Calculated properties

Within TASK, S-decorated O vacancy near the interface of amorphous HfO₂ on amorphous In₂O₃ (2.0 Å from interface 1 on the amorphous HfO₂ side) (remark: one site in one model; a metastable level in HSE06; includes a wider rearrangement of the stack; the same calculation in HSE06 missed its lab check) is found to have a thermodynamic transition level ε(+3/+2) relative to the valence band maximum of amorphous In₂O₃ of 0.09 eV.